Q: What does transition-state theory with Eckart tunneling on PW6B95-D3(BJ)//ωB97X-D3(BJ) give for the gas-phase protolysis Ti(N(CH3)2)2Cl2 + HCOOH → Ti(N(CH3)2)2(HCOO)Cl + HCl (remark: the same calculation in ωB97M-V missed its lab check on rates; a lower saddle may exist)?
A: The log10(k_∞/cm³ molecule⁻¹ s⁻¹) at 100 °C is -16.3, the log10(k_∞/cm³ molecule⁻¹ s⁻¹) at 200 °C is -16.1, the log10(k_∞/cm³ molecule⁻¹ s⁻¹) at 300 °C is -15.9 and the log10(k_∞/cm³ molecule⁻¹ s⁻¹) at 400 °C is -15.7.

Task: estimate the r2SCAN result for a free-standing 0.42 nm thick (110) film of PtAl2 (platinum dialuminide) [#225] (2-atomic-layer-thick film) (remark: this method missed its lab check on elements' work functions).
Answer: electron work function 4.53 eV